crystal  symmetry  system  functional  remark  isotropic ¹¹⁹Sn hyperfine coupling constant A_iso [MHz]  ¹¹⁹Sn dipolar hyperfine coupling T (A∥ = a_iso + 2T) [MHz]
rutile tin(IV) oxide  No. 136  (F(O)–Zn(Sn)) defect complex, charge 0, spin 1/2, about Cs symmetry, nucleus: Sn with 6 O at 2.03 to 2.09 Å, 4.8 Å from the atom with the most spin, mean of 2 alike  r2SCAN on HSE06 geometries  the isotropic part lacks core polarization  28.2  -0.95